| formula | symmetry | system | functional | remark | result |
|---|---|---|---|---|---|
| a-GaZnO (Ga:Zn = 1:1) | - | O atom (neighbours Ga at 1.83 Å (which has 4 O), Ga at 1.87 Å (4 O), Zn at 2.07 Å (4 O)), defect-free, quenched sample 6, 1 eV broadening, energy scale calibrated to ZnO's measured peak | LAK with a full core hole on r²SCAN geometries | not checked against measurements; a learned potential made the glass | absorption cross-section at the only O K-edge peak 1.41 Mb |
| RuSi | #221 | vacancy-mediated migration of Be, on Ru's site, paired with a vacancy of Ru | r²SCAN | not checked against measurements; an upper bound; activation energies built on it missed their lab check | 3D migration barrier 3.38 eV; energy of the highest solute–vacancy exchange transition state above the lowest-energy solute–vacancy pair 1.17 eV |
| boron at the coincidence-lattice interface of molybdenum (110) with the (0001) face of β-phase Si3N4 | - | one solute atom per 1.05 nm², matched at 15:2 surface cells, rotated by 19.5°, Si3N4 strained by 3.6% and 1.5% | GGA-PBEsol | the same calculation in r2SCAN missed its lab check; an idealized interface, with no sites tried inside the Si3N4; the fracture surfaces are metastable | Δ(2γ_int) per solute atom in the Rice-Wang model, solute on the Mo fracture surface (negative = embrittling) 0.44 eV |
| body-centered cubic Ta | - | defect pair of a vacancy and vanadium on a lattice site, in the lowest form on its migration path | r²SCAN | a rival form or path lies close; the same calculation in PBEsol missed its lab check | algebraically smallest eigenvalue of P_ij, the elastic dipole tensor (positive if the crystal expands) -15.1 eV; intermediate principal elastic dipole component (sign convention: positive = expansive) -15.1 eV; largest principal value of the elastic dipole tensor (positive for lattice expansion) -14.6 eV |
| β-Si3N4 | - | Se atom occupying a N lattice site (SeN), charge +2, spin 1/2, on the N site with 3 Si at a mean 1.73 Å, about C3h symmetry, nucleus: Si with 4 N at 1.72 to 1.78 Å, 3.39 Å from the atom with the most spin, mean of 6 alike | r²SCAN on HSE06 geometries | the isotropic part lacks core polarization | isotropic hyperfine interaction with the ²⁹Si nucleus 6.90 MHz; b(²⁹Si) (A∥ = a + 2b) -0.48 MHz |
| wurtzite ZnS with Ca on 8.33% of the cation sites | - | stress-free, one quasi-random Zn44Ca4S48 cell, lowest unconstrained path found for polarization reversal in 48 formula units | DFT-LDA | not checked against measurements | polarization switching barrier 75.4 meV per formula unit |
| cleavage by aqueous H3PO4 of the Si–N bond of Si(NH2)2-NH in cyclic Si(NH2)2NH(SiH2NH)3, a cluster model for silicon nitride | - | 3 further explicit waters, etchant at 1 mol/L, associative path | PBE0-D3(BJ)/SMD//B3LYP-D4 | this method missed its lab check; ωB97M-V's Si-N barriers are far below those from measured etch rates | largest free energy barrier at 25 °C measured from the reactants or any preceding minimum 36.3 kJ/mol; common logarithm of the transition-state theory (TST) rate per bond per second in 1 molar etchant at 25 °C 6.4 |
| GaAs | - | defect pair of a Si atom occupying an As lattice site and a Ga-on-As antisite defect (SiAs–GaAs), charge 0, spin 1/2, about C1 symmetry, nucleus: Ga with 3 As at 2.42 to 2.49 Å and 1 Ga at 2.50 Å, 2.5 Å from the atom with the most spin | HSE | sensitive to the k-mesh; the isotropic part lacks core polarization | ⁶⁹Ga isotropic hyperfine coupling 169 MHz; b(⁶⁹Ga) (axial hf term, A∥ = a + 2b) 33.1 MHz |